DFT results

Formula & System & Functional & Remark & Jump length across the barrier [angstrom] & Δr_max of the glass atoms (initial to final state of the jump) [angstrom] & Migration energy E_m for that individual jump from its shallower side, computed with coarser settings [eV] & Diffusion barrier of that individual hop from its more stable site, with coarser settings [eV] \\
\hline
organosilicate glass (SiCOH) with 25% of its bridges as Si-CH2-Si (Si32C16O48H32 model) & one Kr atom, at one cell's bottleneck, in a ring of 11 Si, 3 C and 8 O atoms, centred 0.95 Å from the nearest atom of the undisturbed glass, closest contact Kr to H 2.43 Å & r2SCAN+rVV10 & the glass is a bond-switching model & 7.4 & 0.1 & 1.88 & 1.88 \\
SiO2 with an amorphous structure & one H2O molecule, at one cell's bottleneck, in a ring of 8 Si and 8 O atoms, centred 2.16 Å from the nearest atom of the undisturbed glass, closest contact H to O 2.00 Å & r2SCAN+rVV10 & a learned potential made the glass & 4.4 & 0.3 & 0.41 & 0.63 \\
phosphosilicate glass with one P to eight Si (modelled as Si32P4O74) & one Ar atom, at one cell's bottleneck, in a ring of 8 Si, 2 P and 10 O atoms, centred 2.11 Å from the nearest atom of the undisturbed glass, closest contact Ar to O 2.81 Å & r2SCAN+rVV10 & the glass is a bond-switching model & 5.5 & 0.4 & 0.96 & 1.23 \\
amorphous silicon oxycarbide with 9% C and no H (modelled as Si42C10O64) & one Kr atom, at one cell's bottleneck, in a ring of 9 Si and 9 O atoms, centred 2.46 Å from the nearest atom of the undisturbed glass, closest contact Kr to O 2.66 Å & r2SCAN+rVV10 & the glass is a bond-switching model & 5.5 & 0.1 & 0.84 & 1.11 \\
organosilicate glass (SiCOH) with two methyl groups to three Si (modelled as Si27C18O45H54) & one NO molecule, at one cell's bottleneck, centred 1.87 Å from the nearest atom of the undisturbed glass, closest contact O to H 2.32 Å & r2SCAN+rVV10 & the glass is a bond-switching model; the search can miss sites where the gas takes an electron or reacts & 6.2 & 0.7 & 0.40 & 0.59 \\
Si30C10O55H30 model of organosilicate glass (SiCOH) with a methyl-to-silicon ratio of 1:3 & one CH4 molecule, at one cell's bottleneck, centred 1.53 Å from the nearest atom of the undisturbed glass, closest contact H to H 2.12 Å & r2SCAN+rVV10 & the glass is a bond-switching model; a lower path may be missing & 7.4 & 2.3 & 0.30 & 0.97 \\
Si36F8O68 model of FSG (SiOF) containing 7 atom % F & one N2 molecule, at one cell's bottleneck, in a ring of 8 Si and 8 O atoms, centred 2.42 Å from the nearest atom of the undisturbed glass, closest contact N to O 2.73 Å & r2SCAN+rVV10 & the glass is a bond-switching model & 4.5 & 0.3 & 0.10 & 0.56 \\
SiO2 glass with six Si atoms per OH group (represented by Si36O75H6) & one N2 molecule, at one cell's bottleneck, centred 0.96 Å from the nearest atom of the undisturbed glass, closest contact N to H 2.12 Å & r2SCAN+rVV10 & the glass is a bond-switching model; the barrier is only a lower bound for its path & 2.8 & 3.1 & 0.11 & 0.69 \\
B/P co-doped amorphous silica (3 B and 2 P per 14 Si, Si28B6P4O75 supercell) & one H2O molecule, at one cell's bottleneck, in a ring of 6 Si, 3 B, 1 P and 10 O atoms, centred 1.98 Å from the nearest atom of the undisturbed glass, closest contact H to O 1.77 Å & r2SCAN+rVV10 & the glass is a bond-switching model & 3.4 & 0.7 & 0.47 & 0.63 \\